Simulation summary

## La<sub>5</sub>AgS<sub>8</sub> [I-4]
r2SCAN meta-GGA results
centre of the most intense infrared absorption band: 191 1/cm
absolute infrared intensity of the most intense band: 2180 km/mol
IR intensity summed over all modes: 7763 km/mol
maximum polar-mode LO frequency ω<sub>LO</sub>: 300 1/cm